Simulation summary

* Al2SeSTe (Cc, no. 9): HSE formation enthalpy -0.94 eV per atom
* ordered InTe0.5S0.5 (Cm, no. 8): PET-OMAD-S+D3(BJ) (machine-learned potential) arithmetic mean of the Voigt and Reuss shear moduli 14.70 GPa, aggregate Young's modulus Y (VRH) 38.55 GPa, Poisson's ratio νH in the Hill approximation 0.311
* Ba2CuZn3Sn4 (C222, no. 21), Al replacing Sn (site 1 of 3), sublattice concentration 1/12: GGA-PBEsol (remark: doubtful) energy of substitution 0.38 eV
* SrMgPt2Sn(100) surface (I-4m2, no. 119), 6.5 Å thick film: r²SCAN+D3(BJ)+SOC vacuum work function 3.62 eV